| Crystal | System | Functional | Remark | Result |
|---|---|---|---|---|
| non-crystalline In–Ga–Zn oxide with [In]:[Ga]:[Zn] = 1:4:1 | O atom (bonded to 2 Ga and 1 Zn at 1.81 to 2.09 Å), pristine, quenched model 5 | LAK on r²SCAN geometries | such values missed their lab check; a learned potential made the glass | ¹⁷O QCC (C_Q) 4.23 MHz |
| a-In-Ga-O (cation ratio In:Ga = 1:5) | O atom (bonded to 1 In and 2 Ga at 1.91 to 2.16 Å), pristine, quenched model 8 | r²SCAN with semicore states | such values missed their lab check; a learned potential made the glass | ¹⁷O QCC (C_Q) 5.34 MHz |
| non-crystalline In–Ga–Zn oxide with [In]:[Ga]:[Zn] = 2:3:1 | O atom (bonded to 2 Ga; 2.79 Å from the defect) at an O vacancy holding one H (charge -1; as H on metal; the missing O was bonded to 2 In, 1 Ga and 1 Zn; nearest metals In at 2.1 Å, Zn at 2.1 Å, Ga at 2.3 Å, In at 2.9 Å and Ga at 3.4 Å) | r²SCAN | such values missed their lab check; a learned potential made the glass; it may ionize in a larger cell; metals trap two of the electrons, and in HSE06 such forms are almost never as stable as charge +1 | ¹⁷O QCC (C_Q) -4.78 MHz; asymmetry parameter of the nuclear quadrupole interaction 0.87 |
| amorphous In-Ga-Zn oxide (In:Ga:Zn = 3:1:1) | O atom (neighbours Ga at 1.87 Å (which has 4 O), In at 2.18 Å (5 O), In at 2.26 Å (3 O), In at 2.34 Å (6 O); 2.45 Å from the defect) at an O vacancy (charge 0; the missing O was bonded to 2 In and 1 Ga; nearest metals In at 1.4 Å, Ga at 1.8 Å, In at 2.9 Å, In at 3.3 Å and Zn at 3.5 Å) | HSE06 on r²SCAN geometries | such values missed their lab check; a learned potential made the glass; includes a lasting rearrangement of the glass | ¹⁷O QCC (C_Q) 2.75 MHz; asymmetry parameter of the nuclear quadrupole interaction 0.66 |
| a-In-Zn-O (cation ratio In:Zn = 2:1) | O atom (bonded to 2 In and 2 Zn; 2.79 Å from the defect) at interstitial H (charge -1; as a hydroxyl; nearest metals Zn at 2.4 Å, In at 2.6 Å, In at 2.7 Å, Zn at 2.8 Å and In at 2.9 Å) | LAK on r²SCAN geometries | such values missed their lab check; a learned potential made the glass; it may ionize in a larger cell; metals trap two of the electrons, and in HSE06 such forms are almost never as stable as charge +1; includes a lasting rearrangement of the glass | ¹⁷O QCC (C_Q) 3.42 MHz |
| a-Ga-Zn-O (cation ratio Ga:Zn = 5:1) | O atom (bonded to 3 Ga; 3.65 Å from the defect) at interstitial H (charge -1; as H on metal; nearest metals Ga at 1.6 Å, Zn at 1.9 Å, Ga at 3.0 Å, Ga at 3.2 Å and Ga at 3.2 Å) | LAK on r²SCAN geometries | such values missed their lab check; a learned potential made the glass; usually not the lowest form at this charge | ¹⁷O QCC (C_Q) 5.50 MHz |
| non-crystalline In–Ga–Zn oxide with [In]:[Ga]:[Zn] = 1:2:1 | O atom (bonded to 2 Ga and 1 Zn; 3.84 Å from the defect) at an O vacancy (charge +2; the missing O was bonded to 2 In, 1 Ga and 1 Zn; nearest metals Ga at 2.1 Å, In at 2.3 Å, Zn at 2.6 Å, In at 3.1 Å and Zn at 3.3 Å) | LAK on r²SCAN geometries | such values missed their lab check; a learned potential made the glass; the sign means little, as η is near 1 | ¹⁷O QCC (C_Q) -4.51 MHz |
| amorphous Ga-Zn oxide (Ga:Zn = 1:2) | O atom (bonded to 3 Zn; 3.88 Å from the defect) at interstitial H (charge -1; as a hydroxyl; nearest metals Ga at 2.5 Å, Zn at 2.6 Å, Zn at 2.7 Å, Zn at 2.8 Å and Ga at 2.8 Å) | LAK on r²SCAN geometries | such values missed their lab check; a learned potential made the glass; metals trap two of the electrons, and in HSE06 such forms are almost never as stable as charge +1 | ¹⁷O QCC (C_Q) 3.58 MHz |
| non-crystalline In–Ga–Zn oxide with [In]:[Ga]:[Zn] = 10:1:1 | O atom (bonded to 3 In and 1 Ga; 3.84 Å from the defect) at interstitial H (charge -1; as a hydroxyl; nearest metals In at 2.7 Å, In at 2.8 Å, In at 2.8 Å, In at 3.0 Å and In at 3.0 Å) | LAK on r²SCAN geometries | such values missed their lab check; a learned potential made the glass; metals trap two of the electrons, and in HSE06 such forms are almost never as stable as charge +1; includes a lasting rearrangement of the glass | ¹⁷O QCC (C_Q) 2.80 MHz |
| a-In-Zn-O (cation ratio In:Zn = 1:2) | O atom (bonded to 1 In and 3 Zn; 3.96 Å from the defect) at an O vacancy with two H 4.3 Å away (charge 0; as two H on metals; the missing O was bonded to 4 In; the metals nearest to the vacant site are In at 2.2 Å, In at 2.7 Å, In at 2.7 Å, In at 2.9 Å and Zn at 3.0 Å) | r²SCAN | such values missed their lab check; a learned potential made the glass; includes a lasting rearrangement of the glass | ¹⁷O QCC (C_Q) 2.01 MHz; asymmetry parameter of the nuclear quadrupole interaction 0.87 |
| a-Ga-Zn-O (cation ratio Ga:Zn = 1:5) | O atom (bonded to 4 Zn at 1.92 to 2.12 Å), pristine, quenched model 4 | LAK on r²SCAN geometries | such values missed their lab check; a learned potential made the glass | ¹⁷O QCC (C_Q) 1.50 MHz |
| a-In-Zn-O (cation ratio In:Zn = 1:1) | O atom (bonded to 2 In and 2 Zn; 3.03 Å from the defect) at interstitial H (charge -1; as H on metal; nearest metals In at 1.9 Å, Zn at 2.0 Å, In at 2.2 Å, In at 3.0 Å and In at 3.4 Å) | LAK on r²SCAN geometries | such values missed their lab check; a learned potential made the glass; usually not the lowest form at this charge; includes a lasting rearrangement of the glass | ¹⁷O QCC (C_Q) 2.70 MHz |
| non-crystalline In–Ga–Zn oxide with [In]:[Ga]:[Zn] = 3:2:1 | O atom (bonded to 2 In, 1 Ga and 1 Zn; 2.65 Å from the defect) at interstitial H (charge -1; as H on metal; nearest metals In at 1.9 Å, In at 2.2 Å, In at 2.7 Å, In at 2.8 Å and Ga at 2.9 Å) | LAK on r²SCAN geometries | such values missed their lab check; a learned potential made the glass; usually not the lowest form at this charge; the sign means little, as η is near 1 | ¹⁷O QCC (C_Q) 1.41 MHz |
| Ga₂O₃ with an amorphous structure | O atom (bonded to 3 Ga at 1.83 to 2.04 Å), pristine, quenched model 8 | LAK on r²SCAN geometries | such values missed their lab check; a learned potential made the glass | ¹⁷O QCC (C_Q) 5.05 MHz |
| a-In-Zn-O (cation ratio In:Zn = 1:3) | O atom (bonded to 4 Zn; to 5 Zn without the defect; 2.29 Å from the defect) at an O vacancy (charge +2; the missing O was bonded to 4 Zn; nearest metals Zn at 1.8 Å, Zn at 1.9 Å, Zn at 2.0 Å, Zn at 2.1 Å and Zn at 3.0 Å) | r²SCAN | such values missed their lab check; a learned potential made the glass | ¹⁷O QCC (C_Q) -2.71 MHz; asymmetry parameter of the nuclear quadrupole interaction 0.71 |
| amorphous In-Ga-Zn oxide (In:Ga:Zn = 1:3:6) | O atom (bonded to 2 Ga and 1 Zn; 3.57 Å from the defect) at interstitial H (charge -1; as H on metal; nearest metals Zn at 1.6 Å, Zn at 1.8 Å, Zn at 2.6 Å, Ga at 2.9 Å and Ga at 3.4 Å) | LAK on r²SCAN geometries | such values missed their lab check; a learned potential made the glass; usually not the lowest form at this charge; includes a lasting rearrangement of the glass | ¹⁷O QCC (C_Q) 5.13 MHz |
| amorphous In-Zn oxide (In:Zn = 5:1) | O atom (bonded to 3 In and 1 Zn; 3.82 Å from the defect) at interstitial H (charge +1; as a hydroxyl; nearest metals Zn at 2.5 Å, In at 2.6 Å, In at 2.7 Å, In at 2.9 Å and In at 3.1 Å) | LAK on r²SCAN geometries | such values missed their lab check; a learned potential made the glass | ¹⁷O QCC (C_Q) -2.38 MHz |
| a-In-Ga-O (cation ratio In:Ga = 1:1) | O atom (bonded to 1 In and 2 Ga; 3.01 Å from the defect) at an O vacancy with one H 4.3 Å away (charge -1; as H on metal; the missing O was bonded to 1 In and 2 Ga; the metals nearest to the vacant site are Ga at 1.6 Å, Ga at 1.7 Å, In at 1.8 Å, Ga at 2.7 Å and Ga at 4.2 Å) | HSE06 on r²SCAN geometries | such values missed their lab check; a learned potential made the glass; metals trap two of the electrons, and in HSE06 such forms are almost never as stable as charge +1 | ¹⁷O QCC (C_Q) 5.69 MHz |
| a-Ga-Zn-O (cation ratio Ga:Zn = 2:1) | O atom (bonded to 2 Ga and 1 Zn; to 2 Ga and 2 Zn without the defect; 3.10 Å from the defect) at interstitial H (charge -1; as H on metal; nearest metals Zn at 1.7 Å, Ga at 1.7 Å, Ga at 3.2 Å, Ga at 3.3 Å and Ga at 3.4 Å) | LAK on r²SCAN geometries | such values missed their lab check; a learned potential made the glass; usually not the lowest form at this charge; includes a lasting rearrangement of the glass | ¹⁷O QCC (C_Q) 4.52 MHz |
| a-In-Ga-O (cation ratio In:Ga = 2:1) | O atom (bonded to 2 In and 1 Ga; 3.09 Å from the defect) at interstitial H (charge +1; as a hydroxyl; nearest metals Ga at 2.4 Å, In at 2.6 Å, Ga at 2.9 Å, In at 2.9 Å and In at 3.1 Å) | HSE06 on r²SCAN geometries | such values missed their lab check; a learned potential made the glass | ¹⁷O QCC (C_Q) 5.39 MHz |
| non-crystalline In–Ga–Zn oxide with [In]:[Ga]:[Zn] = 1:1:4 | O atom (bonded to 1 In, 1 Ga and 2 Zn at 1.88 to 2.24 Å), pristine, quenched model 5 | LAK on r²SCAN geometries | such values missed their lab check; a learned potential made the glass | ¹⁷O QCC (C_Q) 2.63 MHz |
| non-crystalline In–Ga–Zn oxide with [In]:[Ga]:[Zn] = 5:1:3 | O atom (neighbours Ga at 1.86 Å (which has 4 O), In at 2.11 Å (5 O), In at 2.29 Å (5 O), In at 2.53 Å (6 O); 2.48 Å from the defect) at interstitial H (charge -1; as H on metal; nearest metals Zn at 1.7 Å, In at 1.9 Å, Zn at 2.5 Å, Ga at 2.9 Å and In at 3.2 Å) | r²SCAN | such values missed their lab check; a learned potential made the glass; usually not the lowest form at this charge | ¹⁷O QCC (C_Q) 4.12 MHz; asymmetry parameter of the nuclear quadrupole interaction 0.77 |
| non-crystalline In–Ga–Zn oxide with [In]:[Ga]:[Zn] = 2:1:3 | O atom (bonded to 3 In and 1 Zn; 2.90 Å from the defect) at interstitial H (charge -1; as a hydroxyl; nearest metals Zn at 2.4 Å, Ga at 2.4 Å, In at 2.6 Å, In at 2.8 Å and Zn at 3.0 Å) | r²SCAN | such values missed their lab check; a learned potential made the glass; metals trap two of the electrons, and in HSE06 such forms are almost never as stable as charge +1 | ¹⁷O QCC (C_Q) 2.80 MHz; asymmetry parameter of the nuclear quadrupole interaction 0.57 |
| a-In-Ga-O (cation ratio In:Ga = 3:1) | O atom (bonded to 2 In and 2 Ga; 3.20 Å from the defect) at an O vacancy holding two H (charge 0; as two H on metals; the missing O was bonded to 3 In and 1 Ga; nearest metals In at 2.1 Å, Ga at 2.2 Å, In at 2.3 Å, In at 2.4 Å and In at 3.3 Å) | LAK on r²SCAN geometries | such values missed their lab check; a learned potential made the glass | ¹⁷O QCC (C_Q) 1.03 MHz |